Ga4Gd12O23 (Pm, #6), gap: HSE06, wavelength: 589, thickness: 500 by r2SCAN with independent particles and HSE06's gap, where absorption reaches 1 per μm (remark: by direct transitions alone, 0.22 eV above the indirect gap) => photon energy at which absorption reaches 1 per μm 3.72 eV
Nb4Zr4CuLi11Te8O48 (P1, #1), gap: HSE06, wavelength: 589, thickness: 500 by r2SCAN with independent particles and HSE06's gap, where absorption reaches 1 per μm (remark: 0.34 eV above the gap) => photon energy at which absorption reaches 1 per μm 2.25 eV